First-principles data

With r²SCAN, we obtain for In3GaAl2P6 in P-4m2 (remark: doubtful) a CBM effective mass of 0.18 m_0.
With WC, we obtain for monoclinic Ra2MgCaSe4 in P2/m, no. 10 a CBM effective mass of 0.17 m_0.
Calculations on trigonal HfZrPtS6 in P3m1, no. 156 with rVV10 yield a CBM effective mass of 0.65 m_0.
With AM05, we obtain for tetragonal RbK4AgO2Te in P4/mmm, no. 123 a CBM effective mass of 0.54 m_0.
With r²SCAN, we obtain for trigonal KCdTlCl6 in P312, no. 149 a CBM effective mass of 0.93 m_0.
With WC, we obtain for trigonal Ga5AlP4As2 in P3m1, no. 156 a CBM effective mass of 0.22 m_0.
Calculations on orthorhombic ordered CdS0.6Te0.4 in Imm2, no. 44 with BEEF-vdW (remark: doubtful: the gap is so narrow that the bands may be inverted) yield a CBM effective mass of 0.07 m_0.
Calculations on MgZn2As2 in P-3m1 with r²SCAN yield a CBM effective mass of 0.18 m_0.
With LDA+U, we obtain for tetragonal NaBZrO4 in I-4, no. 82 a CBM effective mass of 0.69 m_0.
With vdW-DF2, we obtain for cubic ordered KTa0.75Nb0.25O3 in Im-3m, no. 229 a CBM effective mass of 0.44 m_0.
Calculations on CaO3 in Aea2 with GGA-PBEsol yield a CBM effective mass of 1.45 m_0.
Calculations on orthorhombic ordered ZnSe0.25S0.5Te0.25 in Pmm2, no. 25 with BEEF-vdW (remark: doubtful: it relaxed to a cell whose proportions differ from the given one's by over 8%) yield a CBM effective mass of 0.33 m_0.
Calculations on orthorhombic ordered RbIn2I0.5Cl0.5Br2 in Cmmm, no. 65 with mBEEF yield a CBM effective mass of 0.46 m_0.
Calculations on monoclinic CsKAuSb in P2_1/m, no. 11 with r²SCAN yield a CBM effective mass of 0.43 m_0.
With BEEF-vdW, we obtain for rhombohedral SrCO3 in R3m, no. 160 a CBM effective mass of 0.88 m_0.
With r²SCAN, we obtain for Na3TlI4 in Cmmm a CBM effective mass of 0.50 m_0.